Within DD-RSH-CAM, a neutral Li vacancy in Li4Ca3Si2N6 in C2/m (30-atom cell) (remark: doubtful) is found to have a total spin moment per cell of 0.000 Bohr magnetons and a largest atomic spin magnetic moment of 0.001 Bohr magnetons.

Within LDA, P on the Zn site (P_{Zn}) in ZnN6 in C2, No. 5 (12.5% P substitution) is found to have a total spin moment per cell of 1 Bohr magnetons and a largest atomic spin magnetic moment of 0.277 Bohr magnetons.

The neutral B vacancy (V_{B}) in sodium orthothioborate in C2/c, No. 15 (supercell of 28 atoms) was studied in r2SCAN (remark: doubtful), where its total spin moment per cell equals 0.500 Bohr magnetons and its largest atomic spin magnetic moment equals 0.196 Bohr magnetons.

Within r2SCAN+D3(BJ), Al substituting for Ti in TiSnS4 in P-3m1 (12.5% Al) (remark: doubtful) is found to have a total spin moment per cell of 0.996 Bohr magnetons.

Within LDA, K substituting for Sr in brownmillerite Sr2In2O5 in Ima2 (25% K) (remark: doubtful) is found to have a total spin moment per cell of 0.484 Bohr magnetons and a largest atomic spin magnetic moment of 0.121 Bohr magnetons.

Within r2SCAN+rVV10, Bi substituting for Sn in Na2CoSnO4 in P2/m (1 in 4) is found to have a total spin moment per cell of 13 Bohr magnetons and a largest atomic spin magnetic moment of 2.693 Bohr magnetons.

Within optB86b-vdW, Br on the O site (Br_{O}) in germanium monoxide in Pca2_1, No. 29 (sublattice concentration 1/16) is found to have a total spin moment per cell of 0.999 Bohr magnetons and a largest atomic spin magnetic moment of 0.229 Bohr magnetons.

Within PBEsol, Si on the N site (Si_{N}) (site 2 of 2) in orthorhombic magnesium germanium nitride in Pna2_1, No. 33 (sublattice concentration 1/16) is found to have a total spin moment per cell of 1 Bohr magnetons and a largest atomic spin magnetic moment of 0.263 Bohr magnetons.

Sb on the Te site (Sb_{Te}) (site 2 of 3) in Cd6SSe2Te3 in Cm, No. 8 (16.7% Sb substitution) was studied in r2SCAN (remark: doubtful), where its total spin moment per cell equals 0.333 Bohr magnetons and its largest atomic spin magnetic moment equals 0.097 Bohr magnetons.

Within vdW-DF2, a neutral P-on-S antisite (P_{S}) in a sheet of Ag2CdP2S6 (supercell of 33 atoms) is found to have a total spin moment per cell of 1 Bohr magnetons and a largest atomic spin magnetic moment of 0.303 Bohr magnetons.

The neutral Mg vacancy (V_{Mg}) in Mg2Y3CrS8 in R-3m, No. 166 (supercell of 28 atoms) was studied in r2SCAN, where its total spin moment per cell equals 4.003 Bohr magnetons and its largest atomic spin magnetic moment equals 2.952 Bohr magnetons.

N substituting for S (4-fold site) in Sc2MnS4 in C2/m (1 in 16) was studied in LDA, where its total spin moment per cell equals 0.955 Bohr magnetons and its largest atomic spin magnetic moment equals 4.531 Bohr magnetons.